Relaxed structures from a DFT study of a free-standing 1.29 nm diameter [100] nanowire of Al3Ti (I4/mmm); D022 structure, 32 atoms per repeat

They can include metastable forms, forms that only their symmetry keeps from distorting, and reference structures, such as a clean host or a free molecule. Many lattices were held, and may come from another functional.

A wire (24 Al and 8 Ti atoms), relaxed in PBEsol:
32
Lattice="3.8223 0 0 0 23.1 0 0 -11.55 20.0052" pbc="T F F"
Al 0 4.777 4.651
Ti 1.911 2.898 4.84
Ti 1.911 6.685 4.804
Al 0 8.709 5.087
Al 0 2.871 6.846
Al 1.911 1.019 6.939
Al 1.911 4.762 6.853
Al 0 6.613 6.857
Al 1.911 8.555 6.943
Al 0 10.63 7.051
Ti 0 8.559 8.933
Ti 0 1.034 9.006
Al 1.911 2.903 8.956
Ti 0 4.798 9.002
Al 1.911 6.681 8.975
Al 1.911 10.564 8.973
Al 1.911 0.915 11.001
Al 1.911 8.663 11.013
Al 0 10.601 11.025
Al 0 2.944 11.063
Al 1.911 4.829 11.091
Al 0 6.733 11.077
Al 0 0.973 12.822
Ti 1.911 10.489 13.014
Al 0 4.859 13.131
Ti 1.911 2.933 13.178
Ti 1.911 6.74 13.181
Al 0 8.684 13.153
Al 0 2.931 15.05
Al 1.911 8.814 15.122
Al 1.911 4.841 15.217
Al 0 6.795 15.227

A wire (24 Al and 8 Ti atoms), relaxed in r2SCAN:
32
Lattice="3.8223 0 0 0 23.1 0 0 -11.55 20.0052" pbc="T F F"
Al 0 4.79 4.656
Ti 1.911 2.891 4.827
Ti 1.911 6.708 4.796
Al 0 8.741 5.144
Al 0 2.862 6.846
Al 1.911 1.016 6.921
Al 1.911 4.758 6.851
Al 0 6.615 6.858
Al 1.911 8.571 6.96
Al 0 10.663 7.07
Al 1.911 2.888 8.949
Ti 0 8.561 8.928
Ti 0 1.007 9.007
Ti 0 4.785 9.004
Al 1.911 6.674 8.976
Al 1.911 10.572 8.968
Al 1.911 0.917 11.011
Al 1.911 8.66 11.007
Al 0 10.591 11.001
Al 0 2.932 11.076
Al 1.911 4.812 11.094
Al 0 6.72 11.079
Al 0 0.947 12.806
Ti 1.911 10.511 13.002
Al 0 4.845 13.13
Al 0 8.683 13.127
Ti 1.911 2.909 13.204
Ti 1.911 6.733 13.178
Al 0 2.959 15.085
Al 1.911 8.822 15.098
Al 1.911 4.85 15.22
Al 0 6.807 15.205

A wire (24 Al and 8 Ti atoms, net moment 6 μB), relaxed in r2SCAN:
32
Lattice="3.8223 0 0 0 23.1 0 0 -11.55 20.0052" pbc="T F F"
Ti 1.91 2.843 4.774
Al 0 4.764 4.838
Ti 1.911 6.753 4.803
Al 0 8.831 5.129
Al 0 2.768 6.822
Al 1.911 4.759 6.853
Al 0 6.674 6.857
Al 1.911 0.926 7.021
Al 1.911 8.609 6.951
Al 0 10.697 7.084
Al 1.911 2.865 8.941
Al 1.911 6.682 8.948
Ti 0 8.576 8.917
Ti 0 0.958 9.028
Ti 0 4.78 8.952
Al 1.911 10.577 8.98
Al 1.911 0.91 11.044
Al 0 2.925 11.045
Al 1.911 4.811 11.048
Al 0 6.725 11.049
Al 1.911 8.657 10.994
Al 0 10.581 11.009
Al 0 0.977 12.836
Ti 1.911 10.54 13.039
Al 0 4.856 13.103
Ti 1.911 6.735 13.147
Al 0 8.7 13.126
Ti 1.911 2.931 13.175
Al 0 2.955 15.051
Al 1.911 8.785 15.12
Al 1.911 4.852 15.194
Al 0 6.801 15.205
